## bare monoclinic HfO2(001), surface Hf atom (bonded to 6 O; 0.9 Å below the adsorbate-free surface's top heavy atom) beside reacted SiH3(NiPr2) (split into C6H16NSi (on Hf and O) and H (on Hf)), coverage 0.95 per nm²
PBEsol ΔSCF on r2SCAN+rVV10 geometries results
remark: its lab check passed, but had no case like this; the surface is metastable, as it has a lower form; other products may be lower; less sure for a transition metal in a compound
core-level Hf 4f7/2 binding-energy shift (relative to the substrate's own line): -0.04 eV